First-principles data

At the OFR2 level, Y3TaN4 (Cmmm) shows a calculated bandgap of 0.00 eV.
At the TM level, rock salt cadmium monosulfide (No. 225) (ε_biax = +3% in the (111) plane) shows a strain energy of 12.59 meV/atom and an average in-plane stress (tensile positive) of 3.470 GPa.
At the DFT (PBEsol) level, cubic PtPdAl2 (No. 225) (remark: doubtful: two programs disagree under PBEsol) shows an e-ph coupling constant of 0.655.
According to r2SCAN meta-GGA, tetragonal CaAgCuSi2 (No. 119) (external pressure of 4.5 GPa) has a frequency of the lowest Γ-point optical mode (negative values denote imaginary frequencies) of 116.2 cm⁻¹.